hybrid DFT (HSE06) run on LiNp2MoO8 (Cmmm) finished: calculated band gap = 1.16 eV
r2SCAN+rVV10 run on Cs4CdBi2 (R-3m) finished: calculated band gap = 0.70 eV
hybrid DFT (HSE06) run on K3NpO4(OH)2 (Pccn) finished: calculated band gap = 3.52 eV
hybrid DFT (HSE06) run on KV3F9 (Amm2) finished: calculated band gap = 0.00 eV
DFT (r2SCAN) run on LaTiS3 (Pnma) finished: calculated band gap = 0.19 eV
hybrid DFT (HSE06) run on Na2HgPb (F-43m) finished: calculated band gap = 0.00 eV
hybrid DFT (HSE06) run on Rb3PaNp3S8 (R-3m) finished: calculated band gap = 1.41 eV
DFT (r2SCAN) run on BaPdSnSi2 (I4mm) finished: calculated band gap = 0.00 eV
hybrid DFT (HSE06) run on ScSiTe3 (P-31m) finished: calculated band gap = 1.24 eV
hybrid DFT (HSE06) run on RbLi2Br2Cl (Cmcm) finished: calculated band gap = 5.78 eV
hybrid DFT (HSE06) run on Na4PdP2S8 (P-1) finished: calculated band gap = 2.74 eV
DFT (r2SCAN) run on FrAm2F8 (C2/m) finished: calculated band gap = 0.00 eV
hybrid DFT (HSE06) run on SrBi(BF4)F6 (P21/c) finished: calculated band gap = 4.95 eV
hybrid DFT (HSE06) run on BaPdCr2O8 (P-3) finished: calculated band gap = 2.31 eV
r2SCAN+rVV10 run on MgBr2 (R-3m) finished: calculated band gap = 5.15 eV; vs measured: MgBr2 (P-3m1): band gap 8.2 eV
DFT (r2SCAN) run on BaIn8 (I4/mmm) finished: calculated band gap = 0.00 eV
hybrid DFT (HSE06) run on Rb4La3YS8 (R-3m) finished: calculated band gap = 3.36 eV
DFT (r2SCAN) run on TiV2Mn (Immm) finished: calculated band gap = 0.00 eV
r2SCAN+rVV10 run on CdHCl3 (P2_1/m) finished: calculated band gap = 4.26 eV
hybrid DFT (HSE06) run on CuTi4N3 (P6_3/mmc) finished: calculated band gap = 0.00 eV
DFT (r2SCAN) run on Y6PN2S2 (C2/m) finished: calculated band gap = 0.00 eV
hybrid DFT (HSE06) run on CeMnON (Pmc2_1) finished: calculated band gap = 1.29 eV
hybrid DFT (HSE06) run on Nd3FeGaS7 (P6_3) (remark: 4f levels left out) finished: calculated band gap = 2.53 eV
hybrid DFT (HSE06) run on La4As2O4S5 (P1) finished: calculated band gap = 2.63 eV